Simulation summary

* hexagonal GaN, Fe incorporated on the Ga sublattice next to a N vacancy, charge +1, spin 5/2, about Cs symmetry, nucleus: Ga with 3 N at 1.92 Å, 3.23 Å from the atom with the most spin: PBEsol on HSE06 geometries (remark: the isotropic part lacks core polarization) isotropic hyperfine parameter a(⁶⁹Ga) 13.8 MHz, axial hyperfine coupling constant b of ⁶⁹Ga (with A∥ = a + 2b) 2.08 MHz